Calculated properties

MnW3 (Fm-3m, No. 225) by r2SCAN+rVV10 -> calculated density 16.80 g/cm3, decomposition energy (negative if stable) 162 meV per atom, atomization energy per atom 7.00 eV per atom, DOS at the Fermi level 0.62 per eV per atom
Si12BC11 (P3m1) by r2SCAN -> calculated density 3.15 g/cm3, decomposition energy (negative if stable) 75 meV per atom, atomization energy per atom 6.28 eV per atom, DOS at the Fermi level 0.13 per eV per atom
Nb2Sc2N (P4/nmm, No. 129) by r2SCAN -> calculated density 5.86 g/cm3, decomposition energy (negative if stable) 87 meV per atom, atomization energy per atom 5.94 eV per atom, DOS at the Fermi level 0.84 per eV per atom
ReNbTe (F-43m, No. 216) by r2SCAN -> calculated density 11.14 g/cm3, decomposition energy (negative if stable) 413 meV per atom, atomization energy per atom 5.41 eV per atom
Sr2RuC18H18Cl6 (P-3, No. 147) by r2SCAN+rVV10 -> calculated density 2.36 g/cm3, decomposition energy (negative if stable) 84 meV per atom, atomization energy per atom 4.91 eV per atom
chalcopyrite silver aluminum diselenide by r2SCAN -> calculated density 4.94 g/cm3, decomposition energy (negative if stable) -49 meV per atom, atomization energy per atom 3.62 eV per atom [measured: density 5.07 g/cm³ (chalcopyrite, X-ray)]
La3Ac4Po8 (R-3m) by r2SCAN+rVV10 -> calculated density 8.31 g/cm3, decomposition energy (negative if stable) 15 meV per atom, atomization energy per atom 4.66 eV per atom, DOS at the Fermi level 0.47 per eV per atom
PbSr2 (Fm-3m, No. 225) by r2SCAN -> calculated density 4.85 g/cm3, decomposition energy (negative if stable) 22 meV per atom, atomization energy per atom 2.83 eV per atom
2H-molybdenum(IV) selenide (P63/mmc, No. 194) by r2SCAN+rVV10 -> calculated density 6.81 g/cm3, decomposition energy (negative if stable) -236 meV per atom, atomization energy per atom 4.56 eV per atom [measured: density 6.9 g/cm³, cohesive energy 4.55 eV per atom (heats of formation)]
VSn5Mg5LiN12 (Pc, No. 7) by r2SCAN -> calculated density 4.84 g/cm3, decomposition energy (negative if stable) 17 meV per atom, atomization energy per atom 4.25 eV per atom
Fe3CrSi4 (P21, No. 4) by r2SCAN -> calculated density 6.12 g/cm3, decomposition energy (negative if stable) 23 meV per atom, atomization energy per atom 4.76 eV per atom, DOS at the Fermi level 0.46 per eV per atom
elpasolite CrKCs2F6 by r2SCAN -> calculated density 4.31 g/cm3, decomposition energy (negative if stable) -46 meV per atom, atomization energy per atom 4.27 eV per atom
NbTa2Ca2NaN6 (C2/m, No. 12) by r2SCAN -> calculated density 7.44 g/cm3, decomposition energy (negative if stable) 26 meV per atom, DOS at the Fermi level 0.30 per eV per atom
Re4FeOs3 (P-6m2) by r2SCAN -> calculated density 20.28 g/cm3, decomposition energy (negative if stable) 86 meV per atom, atomization energy per atom 7.39 eV per atom, DOS at the Fermi level 0.60 per eV per atom
magnesium tellurite molybdate (P21212, No. 18) by r2SCAN+rVV10 -> calculated density 4.91 g/cm3, decomposition energy (negative if stable) 11 meV per atom, atomization energy per atom 5.10 eV per atom
WNb3Te7Se (R3m, No. 160) by optB86b-vdW -> calculated density 7.77 g/cm3, decomposition energy (negative if stable) 55 meV per atom, DOS at the Fermi level 0.89 per eV per atom
K4Hf2O2F10 (C2/m, No. 12) by r2SCAN+rVV10 -> calculated density 4.72 g/cm3, decomposition energy (negative if stable) 48 meV per atom, atomization energy per atom 5.19 eV per atom
Sn3HfO8 (Immm, No. 71) by r2SCAN -> calculated density 7.49 g/cm3, atomization energy per atom 5.56 eV per atom
GaSbTe (R-3m, No. 166) by r2SCAN+rVV10 -> calculated density 5.52 g/cm3, decomposition energy (negative if stable) 33 meV per atom, atomization energy per atom 3.02 eV per atom
copper metagermanate (Pnma, No. 62) by r2SCAN+U -> calculated density 5.43 g/cm3, decomposition energy (negative if stable) 111 meV per atom [measured: CuGeO3 (Pmma): density 5.1 g/cm³ (300 K)]
MnFeF5 (C2/c) by r2SCAN+U -> calculated density 3.71 g/cm3, decomposition energy (negative if stable) 17 meV per atom
NaBeB4 (Cmcm) by rev-vdW-DF2 -> calculated density 2.20 g/cm3, decomposition energy (negative if stable) 187 meV per atom, DOS at the Fermi level 0.18 per eV per atom
Rh2MnSc (P4/mmm, No. 123) by r2SCAN -> calculated density 8.30 g/cm3, decomposition energy (negative if stable) 43 meV per atom, atomization energy per atom 5.29 eV per atom, DOS at the Fermi level 0.36 per eV per atom
Sn2Pb3 (Cmcm, No. 63) by PBEsol -> calculated density 9.83 g/cm3, decomposition energy (negative if stable) 27 meV per atom, DOS at the Fermi level 0.47 per eV per atom
PtSe (Pm-3m, No. 221) by r2SCAN -> calculated density 11.43 g/cm3, decomposition energy (negative if stable) 152 meV per atom, atomization energy per atom 4.35 eV per atom, DOS at the Fermi level 0.55 per eV per atom
TaNbO3F3 (R3m) by PBEsol -> calculated density 5.07 g/cm3, decomposition energy (negative if stable) 10 meV per atom, DOS at the Fermi level 0.30 per eV per atom
SrTl4Te3 (I4/mcm, No. 140) by r2SCAN -> calculated density 7.81 g/cm3, decomposition energy (negative if stable) 10 meV per atom, atomization energy per atom 2.89 eV per atom
MnRbN2 (Fd-3m, No. 227) by r2SCAN -> calculated density 4.44 g/cm3, decomposition energy (negative if stable) 25 meV per atom, atomization energy per atom 3.73 eV per atom, DOS at the Fermi level 0.43 per eV per atom
HfGeI6 (R3, No. 146) by r2SCAN -> calculated density 5.10 g/cm3, decomposition energy (negative if stable) -24 meV per atom, atomization energy per atom 3.02 eV per atom
Al2SiO5 (Imm2, No. 44) by r2SCAN -> calculated density 3.64 g/cm3, decomposition energy (negative if stable) 31 meV per atom, atomization energy per atom 6.42 eV per atom [measured: Al2SiO5 (andalusite, Pnnm): density 3.16 g/cm³ (specific gravity of mineral)]
MgBe7O8 (P3m1) by r2SCAN -> calculated density 3.06 g/cm3, decomposition energy (negative if stable) 105 meV per atom, atomization energy per atom 6.06 eV per atom
MoHf2C3 (P63/mmc, No. 194) by r2SCAN -> calculated density 11.67 g/cm3, decomposition energy (negative if stable) -12 meV per atom, atomization energy per atom 7.65 eV per atom, DOS at the Fermi level 0.02 per eV per atom